DFT results

[TASK] P on Si's site with added H near the interface of nitrided SiO2 on the polar faces of 4H-SiC, interface 1 of nitrided SiO₂ on Si-face 4H-SiC (0001), 5.8 Å into the 4H-SiC (remark: one site in one model; shallow levels aren't counted; the passivant doesn't stay bonded at the defect): favoured charge state with the Fermi energy at the 4H-SiC VBM = 2 e, stable charge state for E_F at the 4H-SiC conduction band minimum = 0.00 e